DFT results

r²SCAN predicts that a Ga atom (neighbours O at 1.82, 1.85 and 1.85 Å; H at 1.67 Å; nearest metal Ga at 2.98 Å; 1.67 Å from the defect) at an O vacancy holding one H (charge +1; as H on metal; the missing O was bonded to 3 Ga; nearest metals Ga at 1.8 Å, Ga at 1.8 Å, Ga at 3.3 Å, Ga at 3.4 Å and Ga at 3.4 Å) in amorphous In-Ga-Zn-O (In:Ga:Zn = 1:3:2) (remark: not checked against measurements; a learned potential made the glass; without the cell's charged background, about 0.2 eV higher per unit of positive charge; with the core hole its sign may differ) has a Ga 1s XPS binding energy shift (initial-state approximation) referenced to the mean of all Ga sites in the defect-free film of 0.79 eV and a ΔEB(Ga 1s, initial state) with respect to the same site in the defect-free cell of 0.24 eV.

ωB97M-V//ωB97X-D3(BJ) gives the abstraction reaction SiH3N(CH3)2 + O → SiH3N(CH2)(CH3) + OH in the gas phase (remark: this method missed its lab check on activation energies) an activation enthalpy ΔH‡ at 298 K for the triplet pathway from isolated reactants of -5.6 kJ mol⁻¹.

r2SCAN+rVV10 predicts that La-substituted polar orthorhombic Hf0.25Zr0.75O2 with La on 6.25% of cation sites and 1.56% of the O sites vacant to compensate it (stress-free, one quasi-random Zr23Hf7La2O63 cell, lowest unconstrained path found for polarization reversal in 32 formula units) (remark: not checked against measurements) has an activation barrier for ferroelectric switching of 34.2 meV per formula unit.

PBEsol on HSE06 geometries gives the Fe_Ga–Mg_Ga pair in beta-gallium oxide (charge +1, spin 3/2, on the Ga site with 6 O at a mean 2.00 Å and the Ga site with 6 O at a mean 2.00 Å, about C1 symmetry, nucleus: O with 1 Fe at 1.91 Å, 2 Ga at 1.91 to 2.07 Å and 1 Mg at 2.20 Å, 1.91 Å from the atom with the most spin) (remark: the ground state is unsure) an a_iso(¹⁷O) of -1.75 MHz, an anisotropic ¹⁷O hyperfine coupling constant b (A∥ = a + 2b) of 2.92 MHz, a ¹⁷O NQCC of -4.99 MHz and a spin-up minus spin-down electron count in the atom's Voronoi cell of 0.046 electrons.

r2SCAN+rVV10 gives an isolated H atom on free-standing graphene containing a 21.8° tilt GB composed of five- and seven-membered rings (remark: bonds of the sheet break open; the atom probably desorbs more easily than it passes) a ZPE correction to the penetration barrier, from the adsorbed state of -0.09 eV.

GGA-PBEsol predicts that a single Sb adatom on monolayer 1T-PtSe2 (remark: not checked against measurements) has an E_ads (vs. isolated atom, negative = bound) of -1.512 eV.

harmonic transition-state theory on optB88-vdW//rev-vdW-DF2 gives the reaction Al(CH3)3* → Al(CH3)2* + CH3* on Al-terminated Al3Ti(110) whose surface already holds 3.6 N(CH3)2 per nm² (1.4 nm² cell) (remark: the same calculation in rev-vdW-DF2 missed its lab check on clean surfaces' barriers; an adsorbed state may be short-lived; it may split as it lands; the layer rearranges into a higher form than its reference, and a lower one may exist; the barrier may be far too high, as the top wasn't joined to the reactant; no saddle, as the path falls straight to the products; further bonds break past the saddle) a log10 of the rate constant of the forward reaction in s⁻¹ at 200 °C of -1.1, a log10 of the rate constant of the forward reaction in s⁻¹ at 300 °C of 0.9 and a log10 of the rate constant of the forward reaction in s⁻¹ at 400 °C of 2.2.

HISS gives Ge on Ga's site next to Li on Ga's site in wurtzite GaN (P63mc) (net spin 1 μB at charge 0 and 0 μB at charge -1) (remark: such barriers missed their lab check, and real ones can be far lower) a classical electron-capture energy barrier from the crossing of the configuration-coordinate curves, initial charge 0 of 1.06 eV, a Marcus-theory energy barrier to electron capture, initial charge 0 of 1.07 eV and a hole capture barrier from Marcus theory (initial charge state -1) of 0.03 eV.